BaPt₃Cu₂ (P6/mmm, hexagonal), neutral Cu-site vacancy, 36-atom simulation cell, with respect to the elemental phases | vdW-DF2 (remark: doubtful: it includes the strain energy of another functional's geometry) | formation energy E_f 0.00 eV
TaSnPt₂Se₈ (Pm, monoclinic), neutral Ta interstitial, 24-atom simulation cell, with respect to the elemental phases | TM (remark: doubtful: it includes the strain energy of another functional's geometry) | formation energy E_f 0.60 eV
CrTiSiN (R3m), (11-20) surface, 7.2 Å film | r²SCAN | electronic DOS in a window of about ±0.2 eV centered on the Fermi energy 0.480 states/eV per atom | spin polarisation in the vicinity of the Fermi level 10.63 %
Zn7S5Te2 (Cm), neutral Zn-on-Te antisite (site 1 of 2), 28-atom cell | r²SCAN | average outward breathing displacement of the defect's nearest neighbours -0.103 Å | largest displacement of a host atom 0.541 Å
NaSe (P6₃/mmc, hexagonal) | LDA | B0 30 GPa
MoRuIrO₆ (P3m1, trigonal), neutral H interstitial, 36-atom simulation cell, with respect to the elemental phases | LDA (remark: doubtful: it includes the strain energy of another functional's geometry) | formation energy E_f 0.41 eV
Mo₂GaC (R3m, rhombohedral) | SevenNet-l3i5 (machine-learned potential) | shear modulus (VRH average) 50.10 GPa | aggregate Young's modulus Y (VRH) 136.9 GPa | C11 221.7 GPa | C12 119.7 GPa | C13 152.0 GPa | C33 263.6 GPa
(101̄0)-oriented Zr₃Co₂Cu₃ surface (P6̄2m, hexagonal), thickness t = 5.7 Å | HSE | E_vac − EF 3.74 eV
Pd₃Au₈ (C2/m, monoclinic) | r2SCAN+D3(BJ) | electronic DOS in a window of about ±0.4 eV centered on the Fermi energy 0.282 states/eV per atom
(112̄0)-oriented ordered Mg₀.₅Hg₀.₅S surface (R3̄m, rhombohedral), thickness t = 3.9 Å | HSE | average distance from each atom to its closest neighbor 2.363 Å | vertical distance between the film's topmost and bottommost nuclei 2.423 Å | smallest interatomic separation 2.335 Å
Ga2GeSe (I-42d) | GGA-PBEsol | θD from the mean sound velocity 286.8 K
Mg25Mn2Se27 (R3m), far pair | HLE16 | total spin moment ms of the cell 10 Bohr magnetons | largest local spin magnetic moment μ_spin 4.577 Bohr magnetons
La₅Ru₂Zn (Fmmm, orthorhombic), neutral Zn-site vacancy, 32-atom host supercell | GGA-PBEsol (remark: doubtful: it relaxed to a cell whose proportions differ from the given one's by over 8%) | electronic DOS in a window of about ±0.4 eV centered on the Fermi energy 0.980 states/eV per atom
NbAu₂ (P6/mmm, hexagonal), substitutional Al impurity at the Nb site, substituted fraction x = 1/9 | r²SCAN | a-axis lattice constant 4.663 Å | c-axis lattice parameter 2.748 Å | ⟨d⟩ from the doped site to its 14 NNs 2.996 Å | change in cell volume per atom 0.222 %
Ba2AuN (R-3m), (11-20) surface, 18.0 Å film | GGA-PBEsol | surface energy per unit area 0.49 J m-2
MgPtZn (F4̄3m, cubic) | MS-PBEl | average volume per atom 18.7 Å^3/atom
CsVMo2O8, (10-10) film, about 15 Å thick, with W for the outermost Mo | HISS | ionization potential (IP) 5.68 eV
(0 0 1)-oriented Rh₂B surface (Pnnm, orthorhombic), thickness t = 7.9 Å | r²SCAN | average distance from each atom to its closest neighbor 2.061 Å | vertical distance between the film's topmost and bottommost nuclei 6.285 Å | smallest interatomic separation 2.038 Å
(0 1 0)-oriented CuCd₂InSe₄ surface (Cm, monoclinic), thickness t = 4.2 Å | HSE | EA 3.58 eV
Ni₂Cu₃ (C2/m, monoclinic) | r²SCAN | average volume per atom 11.0 Å^3/atom
Y₃NiAl₃Ge₂ (P6̄2m, hexagonal) | optB86b-vdW | electronic DOS in a window of about ±0.2 eV centered on the Fermi energy 0.505 states/eV per atom
(0 0 1)-oriented BaCuAs surface (P2₁3, cubic), thickness t = 16.5 Å | mTASK | EA 0.76 eV
La₅ScAs₂S (Cm, monoclinic) | GGA-PBEsol | average volume per atom 27.5 Å^3/atom
FrK2NbO4 (I-42m), neutral Fr vacancy, 32-atom cell | GGA-PBEsol | total spin moment ms of the cell 1 Bohr magnetons | largest local spin magnetic moment μ_spin 0.068 Bohr magnetons
AsP (P21/m), sheet, 1 layer | r2SCAN+D3(BJ) | EA 4.03 eV
NiF₄ (P1̄, triclinic) | rVV10 (remark: doubtful: it relaxed to a cell whose proportions differ from the given one's by over 8%) | largest local spin magnetic moment μ_spin 1.687 Bohr magnetons
ordered InP₀.₈Sb₀.₂ (I4̄m2, tetragonal), substitutional S impurity at the P site (site 2 of 2), 12.5% S-doped | r²SCAN | a-axis lattice constant 4.299 Å | c-axis lattice parameter 30.17 Å | ⟨d⟩ from the doped site to its 4 NNs 2.652 Å | change in cell volume per atom 1.545 %
(112̄0)-oriented CaNbB₄ surface (P6/mmm, hexagonal), thickness t = 9.3 Å | HSE12s | computed band gap Eg 0.00 eV
ordered Mg₀.₂Zn₀.₈Sc (P4/mmm, tetragonal) | PET-OMat-S (machine-learned potential) | formation energy from the elements -0.31 eV per atom
rock-salt SnSe, substitutional Li impurity at the Sn site, substituted fraction x = 1/16 | r²SCAN | a-axis lattice constant 5.979 Å | ⟨d⟩ from the doped site to its 6 NNs 2.929 Å | change in cell volume per atom -2.127 %
(1 0 0)-oriented NiBiO₄ surface (I4₁md, tetragonal), thickness t = 10.0 Å | r²SCAN | ionization potential (IP) 6.88 eV
Sr2BiF2 (I4/mmm), (101) surface, 15.5 Å film | r²SCAN | electronic DOS in a window of about ±0.2 eV centered on the Fermi energy 0.086 states/eV per atom